First-principles data

Si(110), with one H on each top Si atom, after adsorbing 2.4 HF per nm², 1.25 nm² cell / r²SCAN+rVV10 (remark: a rebuilt layer, which a real surface needn't reach) / ⟨q_Bader⟩, added H, CN_Si = 1: -0.67 e / r(H-Si), average bond length for added H atoms bonded to 1 Si: 1.488 Å
reconstructed fluorinated rutile TiO2(110) surface bearing both bridging and terminal F, with 1.7 HF adsorbed per nm², 1.15 nm² cell / r²SCAN+rVV10 (remark: a rebuilt layer, which a real surface needn't reach; sensitive to the slab's thickness) / ⟨q_Bader⟩, added F, CN_Ti = 1: -0.56 e / r(F-Ti), average bond length for added F atoms bonded to 1 Ti: 1.736 Å
initially bare monoclinic HfO2(-111), after replacing 1.5 O per nm² by 2 F each, 1.31 nm² cell / r²SCAN+rVV10 / ⟨q_Bader⟩, added F, CN_Hf = 1: -0.78 e / r(F-Hf), average bond length for added F atoms bonded to 1 Hf: 2.029 Å
initially bare Si0.5Ge0.5(100), with buckled dimers (p(2×2)), after adsorbing 4.9 HCl per nm², 1.23 nm² cell / r²SCAN+rVV10 (remark: a rebuilt layer, which a real surface needn't reach; one random arrangement of the alloy) / ⟨q_Bader⟩, added H, CN_Ge = 1: -0.28 e / r(H-Ge), average bond length for added H atoms bonded to 1 Ge: 1.529 Å